{"formula": "orthorhombic RbKScF₅", "sg": "Pmmm", "xc": "TM", "mean atomic volume [Å³/atom]": 19}
{"formula": "double perovskite Ba2ScTaO6", "sg": "Fm-3m", "xc": "DFT (PBEsol)", "remark": "without LO-TO splitting", "top zone-centre optical mode [1/cm]": 809}
{"formula": "Na2InSbI6", "sg": "R3", "xc": "r2SCAN meta-GGA", "static relative permittivity": 24}
{"formula": "triclinic Cd₄Zn₂Se₂TeS₃", "sg": "P1", "xc": "r2SCAN meta-GGA", "mean atomic volume [Å³/atom]": 26}